Simulation summary

According to GGA-PBE, boron replacing carbon (site 3 of 7) in rhombohedral Ti2Ta3Nb2C7 (R3m, no. 160) (14.3% B doping) has a density of states within about 0.4 eV of the Fermi level of 0.309 states/eV per atom.